Computed values

Task: estimate the GLLB-SC result for an atomically thin sheet of WSeTe (space group P-3m1) (1 layer).
Answer: electron effective mass m* 0.35 m_0

Q: What does HSE06@PBE give for the (10-10) facet of 6H-zinc monosulfide (11.1 Å film)?
A: The E_vac − E_CBM is 3.91 eV.
As measured, ZnS (phase not stated) has an electron affinity of 3.82 eV (300 K).

Task: estimate the RPBE+D3 result for Sr₄Ca₄SnGe₃ (space group Pm).
Answer: electron effective mass m* 0.21 m_0

Task: estimate the r2SCAN+SOC result for the (11-20) facet of potassium yttrium tetrafluoride (KYF₄) (space group R-3m) (8.1 Å film).
Answer: E_surf 0.47 J/m2

Task: estimate the SevenNet-l3i5 (machine-learned potential) result for a neutral missing platinum atom in MnPt₂Ni₉ (space group P2/m) (24-atom cell, from the pure elements).
Answer: formation energy 1.75 eV

Task: estimate the PBE result for the (001) facet of WMo (space group Pmmm) (6.7 Å film).
Answer: electronic density of states near the Fermi level (within about 0.2 eV) 0.869 states/eV per atom

Q: What does PBE+D3(BJ) give for a sheet of SbBiSeTe2 (space group R3m) (1 layer)?
A: The mean NN distance is 3.010 Å, the thickness t measured between outermost atomic centres is 7.180 Å and the cell parameter a is 4.218 Å.

Task: estimate the r2SCAN result for a neutral germanium-on-tungsten antisite (next to 3 Ge and 7 Si) in W₃GeSi₅ (space group Fmm2) (27-atom cell).
Answer: mean outward NN displacement Δr around the defect 0.056 Å and largest atomic shift in the host crystal 0.084 Å